DFT results

Formula & Case & Theory & Remark & Solution energy (hexagonal La$_2$O$_3$ consumed, monoclinic HfO$_2$ formed) [eV per La] \\
\hline
a free-standing (101) film of 6 cation layers cut from tetragonal (P42/nmc) HfO2 & indexed on a 3.6 × 3.6 × 5.2 Å cell, with 2 H2O taken up on each face, doped with 2 La for Hf and 1 O vacancy per 45 Å² cell, dopants in the middle layers & LDA on r2SCAN+rVV10 geometries & not checked against measurements; the doped film is only metastable & -0.168 \\